Task: estimate the r2SCAN+rVV10 result for the band of the antisymmetric deformation of CH3 bonded to C (2 modes per cell) at the reacting site after the step Si-H* + Hf(NEtMe)4 → Si-NEtMe* + HfH(NEtMe)3 on Si(100)-(2×1):H with one H bonded to each Si of every dimer (1.2 nm² cell) (remark: not checked against measurements; this method's intensities are noisy on Si and Ge, and weak ones by twofold or more; the product may have lower forms).
Answer: infrared intensity I⊥ (per cell, field perpendicular to the surface plane) 6.2 km/mol

Task: estimate the GGA-PBEsol result for the band of the C-H stretch of CH3 bonded to N (the lower in wavenumber of 2 such; one mode per cell) at the reacting site after the step N-H* + Hf(NEtMe)4 → N-Hf(NEtMe)3* + HNEtMe on α-cristobalite SiO2(101) at a coverage of 4.9 NH2 nm⁻² (1.6 nm² cell) (remark: not checked against measurements; one of several forms of this termination; the product may have lower forms).
Answer: infrared intensity I⊥ (per cell, field perpendicular to the surface plane) 59 km/mol

Q: What does rev-vdW-DF2 give for the band of the antisymmetric deformation of CH3 bonded to N (4 modes per cell) at the reacting site after the step N-H* + SiMe3(NMe2) → N-SiMe2(NMe2)* + CH4 on β-Si3N4(0001) with 6.0 NH2 and 6.0 NH per nm² (1.5 nm² cell) (remark: not checked against measurements; the product may have lower forms)?
A: The infrared intensity I⊥ (per cell, field perpendicular to the surface plane) is 15 km/mol.

Task: estimate the r2SCAN+rVV10 result for the band of the skeletal bend at CH bonded to two C (mixed with the skeletal bend at C bonded to two C and N; the 3rd highest in wavenumber of 3 such; one mode per cell) at the reacting site after the step OH* + aniline → NHPh* + H2O on hydroxylated monoclinic HfO2(-111), with 2.3 terminal OH and 2.3 bridging OH per nm² (1.3 nm² cell) (remark: not checked against measurements; the product may have lower forms).
Answer: infrared intensity I⊥ (per cell, field perpendicular to the surface plane) 1.5 km/mol

Task: estimate the rev-vdW-DF2 result for the band of the bend of NH bonded to three Al (2 modes per cell) at the reacting site after the step N-H* + Hf(NEtMe)4 → N-Hf(NEtMe)3* + HNEtMe on AlN(10-10) slab with a single H adsorbed on every top-layer N and a single NH2 on every top-layer Al (0.9 nm² cell) (remark: not checked against measurements; the product may have lower forms).
Answer: infrared intensity I⊥ (per cell, field perpendicular to the surface plane) 0.7 km/mol